DFT results

We ran DFT (r2SCAN) on the Σ83 (119)[1-10] symmetric tilt grain boundary in fcc Au (remark: may include another fault beside the boundary; a lower structure may exist; may depend on the cell's size) and found that its nearest-neighbor Au-Au distance (shortest) is 2.78 Å.